Computed values

According to GFN1-xTB (tight binding), HfTi3O8 in P2/m (-1.5% biaxial strain in the (001) plane) has an atomic volume of 9.6 Å^3/atom.

At the r²SCAN level, Zr$_{2}$TaMoC$_{4}$ in C2/m (ε$_{biax}$ = +1.5% in the (100) plane) shows a lattice parameter along the a axis of 10.61 Å, a cell length b of 3.259 Å, a length of lattice vector c of 5.652 Å, a ρ of 8.758 g/cc, a mean nearest-neighbor separation of 2.266 Å and a shortest center-to-vertex distance in the C coordination polyhedron of 2.242 Å.